Simulation summary

amorphous InGaZnO4 with a low mass density of 4.75 g cm⁻³, metal with a share of the trapped electrons at an O vacancy holding one H (charge -1; with two electrons trapped on metals) | HSE06 ΔSCF on r²SCAN geometries (remark: not checked against measurements; a learned potential made the glass; without the cell's charged background, about 0.2 eV higher per unit of positive charge; most sites may ionize in a larger cell; some sites aren't minima in HSE06; some sites include a lasting rearrangement of the glass; most sites are probably less stable than at charge +1) | In 3d BE shift vs. the defect-free film's In mean (average of 30 In sites) -0.66 eV | minimum In 3d core-level shift (CLS) across 30 In sites, referenced to the mean In binding energy in the defect-free film -1.47 eV | XPS binding-energy shift of In 3d from the indium average in the defect-free film (highest value among 30 sites where the probed atom is In) 0.11 eV | In 3d ⟨ΔE_b⟩ over the 10 sites with bonds to 3 O (zero at the mean In binding energy of the film without defects) -0.71 eV
isolated Au adatom on strained Mo(110) (in-plane ε_xx = ε_yy = −1.5%) | transition-state theory on RPBE with r²SCAN+rVV10's prefactor (remark: not checked against measurements; only a scale, as the barrier is under 3 kT) | rate constant k_hop(400 °C) per path, easiest direction 3.1e+10 s⁻¹
[Cu(C7H6N2)(H2O)5]²⁺/[Cu(C7H6N2)(H2O)2]⁺ + 3 H2O couple in water, ligand, in any protonation state: benzimidazole | ωB97M-V/SMD//B3LYP-D4 with 12 explicit outer waters (remark: the method's mean absolute error on like measurements is 0.19 V) | E°_red (vs. SHE) 0.16 V
a-In-Zn-O (cation ratio In:Zn = 1:3), O atom (bonded to 4 Zn; 3.08 Å from the defect) at an O vacancy (charge +2; the missing O was bonded to 1 In and 3 Zn; nearest metals Zn at 2.2 Å, Zn at 2.2 Å, In at 2.6 Å, Zn at 2.6 Å and Zn at 3.5 Å) | r²SCAN (remark: such values missed their lab check; a learned potential made the glass) | ¹⁷O quadrupolar coupling constant C_Q 3.21 MHz | η_Q 0.64
beta-Ga2O3, N-S pair (N_O–S_O), charge 0, spin 1/2, on the O site with 3 Ga at a mean 1.91 Å and the O site with 3 Ga at a mean 1.87 Å, about C1 symmetry, nucleus: Ga with 2 O at 1.82 to 1.84 Å, 1 N at 1.86 Å and 1 S at 2.19 Å, 1.86 Å from the atom with the most spin | r²SCAN on HSE06 geometries (remark: this charge is never the stable one; the isotropic part lacks core polarization; in a test radical the isotropic part was over 25% off the all-electron value) | gallium-69 contact hyperfine constant -135 MHz | dipolar hyperfine coupling T(⁶⁹Ga) (A∥ = A_iso + 2T) 2.74 MHz
OH-terminated anatase TiO2(001) with 4.7 terminal OH groups per nm², reaction O-H* + O-TiI3* → (O)2TiI2* + HI (later ligand exchange; following O-H* + TiI4 → O-TiI3* + HI; the grafted Ti is bonded to one O and one OH of the surface), 1.28 nm² cell | rev-vdW-DF2//r²SCAN+rVV10 (remark: r2SCAN+rVV10 missed its lab check on barriers) | E_a 0.34 eV | backward barrier from the adsorbed products 0.29 eV | E_a,overall incl. desorption (largest energy increase from any state to a later one) 0.34 eV
gas-phase ligand exchange WH2Cp2 + Al(N(CH3)2)3 → WH(N(CH3)2)Cp2 + AlH(N(CH3)2)2 | PBE0-D3(BJ)//ωB97X-D3(BJ) (remark: not checked against measurements) | heat of reaction ΔH at 298 K 105.5 kJ mol⁻¹
one adsorbed In atom on the bare (110) surface of NiAl | transition-state theory on rev-vdW-DF2 with r²SCAN+rVV10's prefactor (remark: the same calculation in r2SCAN+rVV10 missed its lab check on barriers; only a scale, as the barrier is under 3 kT) | rate constant k_hop(25 °C) per path, easiest direction 8.3e+11 s⁻¹ | rate constant k_hop(100 °C) per path, easiest direction 9.3e+11 s⁻¹ | rate constant k_hop(250 °C) per path, easiest direction 1.1e+12 s⁻¹ | rate constant k_hop(400 °C) per path, easiest direction 1.2e+12 s⁻¹